Calculated properties

Q: What does DFT-r2SCAN give for the Ar interstitial in wurtzite BeO (remark: may be far off, from a poor partition)?
A: The net atomic charge of Ar from Bader analysis, defect charge state 0 is -0.14 e, the net atomic charge of Ar from Bader analysis, defect charge state -2 is -0.12 e and the net atomic charge of Ar from Bader analysis, defect charge state -4 is -0.19 e.